Computed values

tetragonal AlFr4SbCl12 (space group P4/mmm) by r2SCAN+rVV10 => ΔH_f -1.8 eV per atom
tetragonal AuRhMg5 (space group P4/mmm) by r2SCAN => ΔH_f -0.4 eV per atom